Simulation summary

r²SCAN+D4 run on GaSe, two-dimensional crystal finished: E_vac − E_CBM = 3.64 eV
PET-OMAD-S (machine-learned potential) run on ZnMgC2N4 [R-3m, No. 166], m/n superlattice, m = 1, n = 1 finished: volume = 10.7 Å^3/atom
PET-MAD-S 1.6 (machine-learned potential) run on NbMoAs2 [Pc], 2 + 2 superlattice finished: bulk modulus = 161 GPa
PET-OMat-S (machine-learned potential) run on NiPtFe4 [P6/mmm, No. 191] finished: volume = 11.3 Å^3/atom
DFT (r2SCAN) run on SiGeS4 [I-4, No. 82], m/n superlattice, m = 1, n = 1 finished: calculated band gap = 2.80 eV
DFT (r2SCAN) run on AlCo3 [Fm-3m, No. 225] finished: volume = 11.3 Å^3/atom
DFT (r2SCAN) run on W3Mo3Ta2 [Pmmm, No. 47], m/n superlattice, m = 1, n = 1 finished: formation enthalpy = -0.11 eV/atom
DFT (LDA) run on NbS [P-6m2] finished: calculated band gap = 0.00 eV